DFT results

## fcc Cu(100) surface with one Ta adatom per surface cell, surface cell area 102 Å²
r²SCAN results
mean Cu-Ta bond length between added atoms and the substrate: 2.60 Å